Si (Fd3̄m), C_Si at the vacancy-type Frank partial, Burgers vector 1/3⟨111⟩, line along ⟨110⟩, fault plane (111), core structure: 5/7 ring, with every atom fourfold, one defect per 15.4 Å of line
functional: HSE06 on r2SCAN geometries
remark: the same calculation in r2SCAN missed its lab check
E_b to the dislocation (E_b > 0 attractive), E_F − E_VBM = 0.17 eV: 1.74 eV
E_b to the dislocation (E_b > 0 attractive), E_F − E_VBM = 0.92 eV: 1.74 eV